A neutral missing Rh atom in LaRuRhAs2 [I-4m2, tetragonal] (supercell of 25 atoms) was studied in DFT-r2SCAN, where its average outward relaxation of the first-neighbor shell around the defect equals -0.282 Å and its maximum atomic displacement in the host lattice equals 0.283 Å. A neutral missing Y atom (next to 2 Cu and 5 Pd) in Y4Pd3Cu [Pmm2, orthorhombic] (supercell of 32 atoms) was studied in DFT-r2SCAN, where its average outward relaxation of the first-neighbor shell around the defect equals 0.018 Å and its maximum atomic displacement in the host lattice equals 0.100 Å.